We ran DFT-r2SCAN on the 30 In atoms in amorphous In-Ga-Zn oxide (In:Ga:Zn = 5:1:6) (defect-free, quenched sample 7) (remark: not checked against measurements; a learned potential made the glass) and found that its mean initial-state 1s binding energy of the 15 In atoms bound to 5 O minus that of all In atoms is 0.11 eV and its mean initial-state 1s binding energy of the 13 In atoms bound to 6 O minus that of all In atoms is -0.20 eV.